Within r2SCAN molecular dynamics, the recoil ejection of SiH3 from the surface of (100)-oriented Si (2×1 reconstruction, starting termination of one H per dimer atom, subsequent HCl uptake of 5.1 nm⁻²) (one run with SiH₃ recoiling as a unit at an initial 4.047 eV along the outward normal, bound to the surface by 1 Si–Si bond, its Si starting 2.39 Å below the uppermost atom, 1.18 nm² supercell at 0 K) is found to have a rise of the SiH3 (at 10.43 fs) of 0.50 Å, a rise of the SiH3 (at 23.01 fs) of 1.02 Å, a rise of the SiH3 (at 38.41 fs) of 1.51 Å, a rise of the SiH3 (at 62.61 fs) of 2.04 Å, a rise of the SiH3 (at 97.7 fs) of 2.51 Å and a rise of the SiH3 (at 147.89 fs) of 3.01 Å.